{"formula": "PtHfS4", "sg": "P2/m", "xc": "PBE+D3(BJ)", "remark": "doubtful", "average electronic part of the relative permittivity": 12.47, "directionally averaged long-wavelength refractive index": 3.531}
{"formula": "TiSiCSn", "sg": "Pmm2", "xc": "DFT (PBE)", "volume [Å³/atom]": 18}
{"formula": "SnSi2C3", "sg": "P3m1", "case": "-3% biaxial strain in the (0001) plane", "xc": "DFT (PBE)", "volume [Å³/atom]": 12}
{"formula": "nickel monoantimonide", "sg": "Fm-3m", "xc": "TPSS", "density of states within about 0.2 eV of the Fermi energy [states/eV per atom]": 0.636, "average Fermi velocity [10⁵ m/s]": 8.886, "structural energy difference relative to the P63/mmc form [meV/atom]": 289.8}